Computed values

PBEsol run on Pb5C4Ge in R3m, at a pressure of 0.5 GPa finished: cell parameter a = 3.817 Å, c-axis length = 48.97 Å, density = 9.326 g/cm3, mean nearest-neighbour (NN) spacing = 2.327 Å, shortest Pb–neighbor distance in the first coordination shell = 2.255 Å, maximum first-shell bond length around lead = 2.330 Å
PBE run on CrTiZrN3 in Imm2, -0.5% biaxial strain parallel to (001) finished: maximum first-shell bond length around chromium = 2.187 Å, (001) out-of-plane strain = 0.385 %